First-principles data

| formula | symmetry | method | main component V_zz of the EFG tensor at P [×10²¹ V/m²] | (V_xx − V_yy)/V_zz at the P site |
|---|---|---|---|---|
| Cr4As3P | Pmm2 | r2SCAN meta-GGA | -0.27 | 0.89 |